Q: What does r2SCAN on HSE06 geometries give for the ($\mathrm{N_{O}}$ + $\mathrm{Sr_{Hf}}$) complex in HfZrO$_4$ in Pc, #7 (polar orthorhombic phase, alternating Hf/Zr (001) layers, charge state +2, S = 1/2, O site coordinated by 2 Hf and 1 Zr (average distance 2.11 Å), approximately C1 symmetry)?
A: The total hafnium spin population is 0.01 electrons, the total nitrogen spin population is 0.55 electrons, the total oxygen spin population is 0.41 electrons, the total strontium spin population is 0.00 electrons and the total zirconium spin population is 0.03 electrons.

Task: estimate the DD-PBE0 on HSE06 geometries result for La on Hf's site next to W on Hf's site in monoclinic HfO2 in P21/c (charge -2, spin 3/2, about C1 symmetry).
Answer: total hafnium spin population 0.11 electrons, total lanthanum spin population 0.01 electrons, total oxygen spin population 0.66 electrons and total tungsten spin population 2.22 electrons

Task: estimate the DD-PBE0 on HSE06 geometries result for the ($\mathrm{Hf_{Si}}$ + $\mathrm{S_{O}}$) complex in alpha-quartz SiO$_2$ (q = +3, S = 1/2, approximately C1 symmetry).
Answer: total hafnium spin population 0.00 electrons, total oxygen spin population 0.25 electrons, total sulfur spin population 0.75 electrons and total silicon spin population 0.00 electrons

Task: estimate the DD-PBE0 on HSE06 geometries result for the ($\mathrm{Ti_{Hf}}$ + $\mathrm{Vac_{Si}}$) complex in hafnon (HfSiO$_4$) (spin-1/2 center with charge -1 and roughly C_2v symmetry).
Answer: total hafnium spin population -0.02 electrons, total oxygen spin population 1.02 electrons, total silicon spin population 0.00 electrons and total titanium spin population 0.00 electrons